Simulation summary

GGA-PBEsol gives the LaSn$_{2}$(1 0 0) surface [Cmmm] (film 9.1 angstroms in thickness) a nearest-neighbor distance averaged over all atoms of 3.082 Å, a slab thickness between the outermost nuclei of 7.540 Å and a minimum nearest-neighbour distance of 2.955 Å.
PET-OMat-S (machine-learned potential) gives the ScAlN$_{2}$(0 1 0) surface [Pna2$_{1}$] (film 10.3 angstroms in thickness) a surface energy of 1.7 J/m2.